DFT results

MACE-MPA-0 (machine-learned potential) run on Sr7Pd2Ag2 (Imm2), neutral Ag vacancy (7-fold site), 33-atom cell, from the pure elements finished: formation enthalpy = 0.57 eV
r²SCAN+SOC run on Ga2ZnRh4Mg (P4/mmm, #123), neutral Ga monovacancy (site 2 of 2), 32-atom supercell, referenced to the pure elements finished: formation enthalpy = 4.37 eV